DFT results

| formula | symmetry | system | functional | site-exchange energy for two neighboring atoms [eV] |
|---|---|---|---|---|
| LaOSbZn | P4/nmm | Sb_Zn–Zn_Sb double antisite, charge: 0 | r²SCAN | 4.39 |